First-principles data

r2SCAN on r2SCAN+rVV10 geometries predicts that a free-standing (100) film of 8 cation layers cut from tetragonal (P42/nmc) ZrO2 (indexed on a 3.6 × 3.6 × 5.2 Å cell, with 1 H2O taken up on each face per 37 Å² cell) (remark: the same calculation in r2SCAN+rVV10 missed its lab check; it may have no barrier to the lower form; rough, as the bare film leaves this phase; only metastable) has an energy change from the bare film (per H2O taken up, negative if favorable) of -1.304 eV. r2SCAN on r2SCAN+rVV10 geometries predicts that a free-standing (001) film of 4 cation layers cut from polar orthorhombic (Pca21) Hf0.5Zr0.5O2 (polar axis c, Hf and Zr in alternate planes, with 1 × (F⁻ added on the positive face and O replaced by F on the negative face) per 26 Å² cell) (remark: not checked against measurements; rough, as the bare film leaves this phase) has an energy change from the bare film (per pair of charges put on the faces, taking up HF and giving off H2O, negative if favorable) of -1.529 eV. one-shot HSE06 on r2SCAN+rVV10 orbitals and geometries predicts that a substrate-free HfO2 film 8 cation layers thick, cut parallel to the (100) plane of the tetragonal P42/nmc crystal (reference cell for hkl: 3.6 × 3.6 × 5.2 Å, adsorbate loading per face: 1 NH3 per 37 Å²) (remark: not checked against measurements; it may have no barrier to the lower form; rough, as the bare film leaves this phase; only metastable) has an energy change from the bare film (per NH3 taken up, negative if favorable) of -0.568 eV.